Crystal  Symmetry  Case  Functional  Remark  Result
ScWCr  Imma  -  MACE-MPA-0 (machine-learned potential)  -  shear modulus (Hill average) 55.50 GPa; Young's modulus (Hill average) 147.3 GPa; Poisson's ratio (Hill average) 0.327; longitudinal speed of sound in a polycrystal 4.820 km/s; transverse speed of sound in a polycrystal 2.442 km/s; elastic Debye temperature 318.9 K
Cu2VGe  I4/mmm, no. 139  under uniaxial strain of +1% in the [110] direction  PBEsol  -  volume 12.8 Å³/atom
Cd2Pb3Se2Te3  Immm, no. 71  -  MACE-MPA-0 (machine-learned potential)  -  formation energy -0.42 eV/atom
Hg3Be2Se4Te  Imm2  on the lattice of Cd3Be2Se4Te  HSE06  -  theoretical smallest direct gap 0.632 eV
NaLi2InF6  R3  -  SevenNet-0 (machine-learned potential)  -  lowest optical phonon at the zone centre (negative if imaginary) 83.54 cm⁻¹
TiSi3O8  P2/m  +1% biaxial strain in the (001) plane  r2SCAN  -  hole mass (harmonic mean over directions) 1.506 m_e; energy relative to the unstrained cell 2.523 meV/atom; mean in-plane stress, positive in tension 5.144 GPa
FeCo5Al2  I4/mmm  -  MS-PBEl  -  theoretical band gap 0.00 eV
Pd3CoTi8  P4/mmm, no. 123  -  PBEsol  -  formation energy -0.42 eV/atom
wurtzite-derived Mg2SbN3  -  -  HSE06  -  theoretical smallest direct gap 2.753 eV
SnZrTiS6  R3, no. 146  -  rev-vdW-DF2  doubtful: the gap is so narrow that the bands may be inverted  electron effective mass 0.79 m_e
Fe3Ti3CN5  P3m1, no. 156  -  r2SCAN  -  theoretical band gap 0.00 eV
CdHg2S2Se  C2  -  HSE06  -  theoretical smallest direct gap 1.721 eV